| compound | symmetry | case | theory | remark | result |
|---|---|---|---|---|---|
| (10-14) surface of MgCl2 | - | reaction Mg(NH2)* + Cl* + NH3(g) → Mg(NH2)2* + HCl(g) at a top Mg atom (originally bonded to 5 Cl), lateral cell area of 1.56 nm² | ωB97M-V//r2SCAN+rVV10 | not checked against measurements | ligand uptake energy (negative = exothermic) 1.05 eV |
| perovskite CaHfO3 | - | (110) film at 0% biaxial strain, space group P-1 | r2SCAN+rVV10 | not checked against measurements | effective number of nearest neighbors around Hf 6; maximum atomic displacement of Hf relative to its ideal position 0.00 angstrom; maximum atomic displacement of O relative to its ideal position 0.62 angstrom |
| amorphous In-Ga-Zn oxide (In:Ga:Zn = 1:1:4) | - | Ga atom (with a share of the trapped electrons; neighbours O at 1.88, 1.92 and 2.00 Å; nearest metal In at 2.82 Å; 1.39 Å from the defect) at an O vacancy (charge 0; the missing O was bonded to 1 In, 1 Ga and 1 Zn; nearest metals Ga at 1.4 Å, In at 1.8 Å, Zn at 2.5 Å, In at 3.5 Å and In at 3.5 Å) | r2SCAN meta-GGA | not checked against measurements; a learned potential made the glass; with the core hole its sign may differ | initial-state contribution to the Ga 1s binding energy shift from the average over Ga atoms in the defect-free film 0.24 eV; initial-state chemical shift of the Ga 1s XPS binding energy from the same atom's defect-free value 0.16 eV |
| Ni(iPr-dad)2 adsorbed on Ni-terminated δ-Ni2Si(100) (axes b < a < c) | - | iPr-dad: 1,4-diisopropyl-1,4-diazabutadiene | detailed balance with unit sticking on optB88-vdW//rev-vdW-DF2 | the same calculation in rev-vdW-DF2 missed its lab check on binding energies | log10(k_d/s⁻¹) for desorption at 200 °C -4.5; log10(k_d/s⁻¹) for desorption at 300 °C -0.2; log10(k_d/s⁻¹) for desorption at 400 °C 2.8 |
| orthorhombic Al3Ni5 | Cmmm | antisite mixing between the sublattices, degree of long-range order η = 0.76, 1 for perfect order, 0 for a random alloy | DFT (PBEsol) | a cell changed shape, which a film might not allow | closest Al···Al contact 2.47 angstrom; minimum Al–Ni nearest-neighbor distance 2.29 angstrom; closest Ni···Ni contact 2.38 angstrom |
| gaseous SnCl3(NEt2) | - | name: trichloro(diethylamido)tin | ωB97M-V without VV10//ωB97X-D3(BJ) | not checked against measurements | rotationally averaged electronic polarisability in the static limit 20.2 Å³ |
| bare wurtzite ZnO(10-10) | - | ordered monolayer of the phosphonic acid C8H19O3P (R-PO(OH)2 → RPO3H* + H*, R = octyl, H* on a surface anion), molecular coverage 2.39 nm⁻², 2 per periodic cell | rev-vdW-DF2 | this kind of calculation missed its lab check; protons moved, so the layer isn't quite the equation's product | z_max(molecules) − z_max(uncoated surface), excluding H atoms 8.0 angstrom |
| an O vacancy with 2 Al in place of 2 Hf beside it near the interface of amorphous HfO2 on amorphous In2O3 | - | 1.0 Å into the amorphous HfO2 from interface 1 | HSE06 hybrid DFT | one site in one model; this method missed its lab check | (+2/0) charge transition level above the VBM of amorphous In2O3 1.27 eV |
| Ni substituting for Si at the metastable form of the coincidence interface of Si-terminated NiSi2(111) with N-terminated TiN(111) | - | one antisite atom per 0.88 nm², 7:12 coincidence of surface cells, 10.9° rotation, TiN strained by -2.8% and -2.8% | DFT (PBEsol) | the same calculation in r2SCAN missed its lab check; an idealized interface, with no sites tried inside the TiN; the clean interface may be only metastable; the conductor would break within itself first; the fracture surfaces are metastable | ΔW_sep per antisite (Rice–Wang), antisite on the NiSi2 fracture surface, negative if embrittling -0.41 eV |
| one Rh atom on unsupported 1T-PtSe2 monolayer with one missing Pt atom | - | - | rev-vdW-DF2 on r2SCAN+rVV10 geometries | the same calculation in r2SCAN+rVV10 missed its lab check; may not be converged | energy at the top of the pass-through barrier, relative to the atom far from the sheet -3.48 eV; transition-state energy for passing through the sheet, relative to an adatom on the pristine sheet -0.14 eV |
| a-InGaZnO4 at a low density of 5.53 g/cm³ | - | O atom (bonded to 1 In, 1 Ga and 1 Zn; 3.12 Å from the defect) at interstitial H (charge -1; as H on metal; nearest metals In at 1.9 Å, In at 2.3 Å, Ga at 3.2 Å, In at 3.2 Å and In at 3.3 Å) | HSE06 on r2SCAN geometries | such values missed their lab check; a learned potential made the glass; usually not the lowest form at this charge | C_Q(¹⁷O) 4.94 MHz |
| Ta2N | P-31m | - | rev-vdW-DF2 | - | average volume per atom 13.3 A^3/atom |